DFT results

Within PBEsol ΔSCF on r²SCAN+rVV10 geometries, a C atom (in C3H8N; bonded to 3 H and N) of the adsorbed product of the step Hf(NEtMe)4 → Hf(NEtMe)3* + NEtMe* on fully dehydroxylated α-quartz SiO₂(0001) face with surface siloxane bridges (surface concentration Γ = 0.70 nm⁻²) (remark: its lab check passed, but had no case like this; the product may have lower forms) is found to have a BE(C 1s) relative to E_vac of the surface prior to adsorption (single-line experimental calibration) of 291.52 eV. A C atom (bonded to 3 H and Ga; C-Ga 1.99 Å) of intact adsorbed GaMe3 on β-Si3N4(10-10) with 4.5 NH2 and 4.5 NH per nm² (coverage 0.76 per nm²) was studied in HSE06 ΔSCF on r²SCAN+rVV10 geometries (remark: its lab check passed, but had no case like this), where its BE(C 1s) relative to E_vac of the surface prior to adsorption (single-line experimental calibration) equals 287.56 eV. A C atom (in C4H13N2OZr; bonded to 3 H and N; one of 4 alike) of the adsorbed product of the step O-Zr(NMe2)3* + H2O → O-Zr(NMe2)2(OH)* + HNMe2 (earlier: Zr(NMe2)4 binds at O-H and loses NMe2 as HNMe2) on hydroxylated (1̄11) surface of monoclinic HfO₂ with 2.3 terminal and 2.3 bridging OH groups per nm² (surface concentration Γ = 0.76 nm⁻²) was studied in PBEsol ΔSCF on r²SCAN+rVV10 geometries (remark: its lab check passed, but had no case like this; the product may have lower forms), where its BE(C 1s) relative to E_vac of the surface prior to adsorption (single-line experimental calibration) equals 290.23 eV. A C atom (bonded to H, 2 C and Mg; one of 3 alike) of intact adsorbed MgCp2 on clean monoclinic ZrO₂(1̄11) slab (surface concentration Γ = 0.75 nm⁻²) was studied in HSE06 ΔSCF on r²SCAN+rVV10 geometries (remark: its lab check passed, but had no case like this; partly dissociated, with a bond stretched by over 18%), where its BE(C 1s) relative to E_vac of the surface prior to adsorption (single-line experimental calibration) equals 289.21 eV. Within RPBE ΔSCF on r²SCAN+rVV10 geometries, a C atom (in a molecule with no bond to the surface; bonded to 2 H and 2 C; one of 2 alike) of intact adsorbed Ru(EtCp)2 on Ru(0001), with a full layer of H in fcc hollows (coverage 0.99 per nm²) (remark: its lab check passed, but had no case like this) is found to have a C 1s BE (vs. E_F, one-point calibration to experiment) of 284.50 eV. Within PBEsol ΔSCF on r²SCAN+rVV10 geometries, a C atom (in C7H18NSi, which has no bond to the surface; bonded to 2 H, N and C; one of 2 alike) of reacted trimethyl(pyrrolidino)silane (turned into C7H18NSi (with H from the slab, with no bond to the surface)) on OH-terminated anatase TiO₂(001) (4.7 terminal OH nm⁻²) (surface concentration Γ = 0.78 nm⁻²) (remark: its lab check passed, but had no case like this; the real surface's full reconstruction is left out; other products may be lower) is found to have a BE(C 1s) relative to E_vac of the surface prior to adsorption (single-line experimental calibration) of 291.93 eV. Within r²SCAN ΔSCF on r²SCAN+rVV10 geometries, a C atom (in a molecule with no bond to the surface; bonded to 3 H and N; one of 4 alike) of intact adsorbed SiMe2(NMe2)2 on hydroxylated alpha-phase Al₂O₃ (0001) with 15.3 × 10¹⁴ bridging OH groups per cm² (surface concentration Γ = 0.73 nm⁻²) (remark: its lab check passed, but had no case like this) is found to have a BE(C 1s) relative to E_vac of the surface prior to adsorption (single-line experimental calibration) of 290.25 eV. A C atom (bonded to 3 H and C; one of 2 alike) of intact adsorbed HNEt2 on (111) surface of iridium with 25% of its fcc hollows occupied by oxygen in a 2×2 superstructure (surface concentration Γ = 0.98 nm⁻²) was studied in RPBE ΔSCF on r²SCAN+rVV10 geometries (remark: its lab check passed, but had no case like this), where its C 1s BE (vs. E_F, one-point calibration to experiment) equals 284.50 eV. Within RPBE ΔSCF on r²SCAN+rVV10 geometries, a C atom (in CH3; bonded to 3 H, and to 3 Cu of the surface) of the adsorbed product of the step AlMe2(OiPr) → AlMe(OiPr)* + Me* on uncovered (111) face of copper (surface concentration Γ = 1.14 nm⁻²) (remark: its lab check passed, but had no case like this; the product may have lower forms) is found to have a C 1s BE (vs. E_F, one-point calibration to experiment) of 283.77 eV. A C atom (in C5MoO5; bonded to O and Mo; one of 5 alike) of reacted Mo(CO)6 (split into C5MoO5 (on O) and CO (on W)) on W(110) surface with a 1/2 ML (2×1) oxygen overlayer in threefold sites (surface concentration Γ = 0.88 nm⁻²) was studied in r²SCAN ΔSCF on r²SCAN+rVV10 geometries (remark: its lab check passed, but had no case like this; other products may be lower), where its C 1s BE (vs. E_F, one-point calibration to experiment) equals 286.09 eV. A C atom (bonded to 3 C, and to Mo of the surface) of intact adsorbed Pt(MeCp)Me3 on bare Mo(110) (coverage 0.89 per nm²) was studied in PBEsol ΔSCF on r²SCAN+rVV10 geometries (remark: its lab check passed, but had no case like this; partly dissociated, with a bond stretched by over 18%), where its C 1s BE (vs. E_F, one-point calibration to experiment) equals 284.82 eV. A surface C atom (bonded to 3 Si, and to Zn of the adsorbate; level with the adsorbate-free surface's top heavy atom; one of 2 alike) beside reacted ZnEt2 (split into C2H5Zn (on C and Si) and C2H5 (on Si)) on clean 4H-SiC (112̄0) (surface concentration Γ = 0.93 nm⁻²) was studied in PBEsol ΔSCF on r²SCAN+rVV10 geometries (remark: its lab check passed, but had no case like this; other products may be lower), where its BE(C 1s) relative to E_vac of the surface prior to adsorption (single-line experimental calibration) equals 288.05 eV and its C 1s BE shift from the substrate signal equals -0.05 eV. Within HSE06 ΔSCF on r²SCAN+rVV10 geometries, a C atom (in C2H6In; bonded to 3 H and In; one of 2 alike) of the adsorbed product of the step S-H* + InMe3 → S-InMe2* + CH4 on Ge(100)-(2×1) with every dimer capped by one SH and one H, the SH groups aligned on one side of the row (surface concentration Γ = 0.78 nm⁻²) (remark: its lab check passed, but had no case like this; the product may have lower forms) is found to have a BE(C 1s) relative to E_vac of the surface prior to adsorption (single-line experimental calibration) of 288.59 eV. A C atom (bonded to H and 2 C, and to Ta of the surface; C-C 1.39 to 1.52 Å, C-surface Ta 2.47 Å) of intact adsorbed Ru(EtCp)2 on TaN(100) (cubic, clean, distorted) (surface concentration Γ = 0.65 nm⁻²) was studied in r²SCAN ΔSCF on r²SCAN+rVV10 geometries (remark: its lab check passed, but had no case like this; the thin slab distorts; the surface is metastable, as it has a lower form; a lower magnetic state wasn't used; partly dissociated, with a bond stretched by over 18%; the slab is probably too thin, so it may be 0.4 eV off; a bond of the surface opens), where its C 1s BE (vs. E_F, one-point calibration to experiment) equals 283.99 eV. Within PBEsol ΔSCF on r²SCAN+rVV10 geometries, a C atom (in C6H5CoO; bonded to O and Co, and to Pd of the surface) of the adsorbed product of the step CoCp(CO)2 → Co(C5H5)(CO)* + CO* on uncovered (111) face of palladium (surface concentration Γ = 0.95 nm⁻²) (remark: its lab check passed, but had no case like this; may be in another magnetic state; the product may have lower forms) is found to have a C 1s BE (vs. E_F, one-point calibration to experiment) of 285.74 eV.